Relaxed structures from a DFT study of the aqueous cleavage of the Sn-O bond of Sn(OH)3-OSn(OH)2CH3 (a cluster model of a tin-oxo resist) by H3PO4; 3 further explicit waters

They can include metastable forms and fragments. Learned potentials proposed many of the starting structures.

An intermediate (1 C, 17 H, 13 O, 1 P and 2 Sn atoms, singlet), relaxed in B3LYP-D4 in a continuum of water:
34
pbc="F F F"
C 3.943 1.565 -1.126
Sn 1.929 0.929 -1.09
O 0.687 0.506 -2.577
O 2.403 -1.257 -1.005
O 0.87 0.653 0.647
Sn -1.302 0.555 0.895
O -1.077 1.031 2.834
O -1.293 2.383 -0.011
O -3.325 0.37 1.006
O -1.332 -0.575 -0.954
P -1.014 -1.985 -0.334
O 0.226 -2.638 -0.867
O -0.966 -1.597 1.183
O -2.221 -2.963 -0.596
O -4.42 -1.955 0.335
O 1.025 2.967 -0.908
O 1.558 -1.369 2.278
H 4.317 1.499 -0.095
H 4.495 0.89 -1.791
H 3.963 2.6 -1.488
H -0.112 0.093 -2.177
H 2.992 -1.52 -0.278
H -0.155 1.257 3.034
H -2.059 2.504 -0.594
H -4.072 -1.056 0.606
H -3.672 0.768 1.82
H 1.564 -1.832 -0.929
H 1.286 -0.043 1.232
H -5.075 -1.781 -0.358
H -3.118 -2.61 -0.26
H 0.05 2.85 -0.615
H 0.68 -1.718 2.003
H 1.021 3.472 -1.739
H 2.203 -1.995 1.917

The products' complex (1 C, 17 H, 13 O, 1 P and 2 Sn atoms, singlet), relaxed in B3LYP-D4 in a continuum of water:
34
pbc="F F F"
C 2.033 -0.811 1.744
Sn -0.032 -0.723 2.225
O -1.889 -0.215 1.616
O -0.439 -2.59 1.097
O -0.625 -1.496 3.978
Sn -0.401 -0.282 -2.073
O 0.253 -2.051 -1.268
O -1.185 -1.281 -3.654
O 1.479 0.199 -2.789
O 2.16 2.056 -1.125
P 0.843 2.152 -0.251
O 1.17 2.678 1.107
O -0.15 3.137 -0.986
O 0.191 0.748 -0.27
O -1.279 1.524 -2.6
O 0.177 1.349 3.093
O -2.224 -0.608 -0.899
H 2.509 -1.449 2.501
H 2.123 -1.248 0.744
H 2.437 0.207 1.773
H -2.093 0.715 1.81
H -1.363 -2.89 1.105
H 1.218 -2.129 -1.332
H -1.725 -0.687 -4.198
H 1.455 0.446 -3.727
H -0.669 2.623 -1.713
H 0.126 -1.815 4.504
H -1.132 1.719 -3.54
H 0.549 1.96 2.375
H -0.179 -2.425 0.105
H 2.032 1.371 -1.873
H -0.637 1.762 3.427
H -2.116 -0.457 0.108
H -2.617 -1.489 -1.013

The reactants' complex (1 C, 17 H, 13 O, 1 P and 2 Sn atoms, singlet), relaxed in B3LYP-D4 in a continuum of water:
34
pbc="F F F"
C 0.411 -0.357 3.882
Sn 0.793 -0.835 1.854
O -0.078 -2.675 1.49
O 1.739 1.352 1.666
O -0.303 -0.095 0.277
Sn -0.586 -0.709 -1.719
O 1.407 -1.684 -1.536
O -2.343 0.315 -1.744
O -0.831 -1.844 -3.368
O 0.098 3.295 -1.571
P -0.949 3.376 -0.369
O -1.128 4.806 0.013
O -2.326 2.828 -0.966
O -0.5 2.418 0.731
O -1.378 -2.452 -0.676
O 2.42 -1.482 0.861
O 0.386 0.891 -2.511
H 1.378 -0.173 4.368
H -0.21 0.548 3.882
H -0.115 -1.208 4.333
H -0.617 -2.979 2.238
H 2.46 1.412 1.018
H 1.409 -2.615 -1.817
H -2.322 1.854 -1.24
H -0.678 -1.314 -4.166
H -0.893 -2.636 0.224
H -0.455 0.908 0.385
H 1.013 1.944 1.313
H 1.885 -1.64 -0.644
H -1.354 -3.27 -1.201
H 0.237 2.355 -1.926
H 3.164 -0.858 0.887
H -3.052 -0.166 -1.289
H 1.32 0.69 -2.68
